{"formula": "Heusler Ru2HfSn", "sg": "Fm-3m", "xc": "r²SCAN", "most intense Raman peak [cm-1]": 222}
{"formula": "Tm2NiAs2", "sg": "P63/mmc", "xc": "HSE06", "Seebeck coefficient S (undoped, DOS scattering, 300 K) [μV K⁻¹]": 22, "Seebeck coefficient S (undoped, DOS scattering, 600 K) [μV K⁻¹]": 18, "Seebeck coefficient S (undoped, DOS scattering, 900 K) [μV K⁻¹]": 18}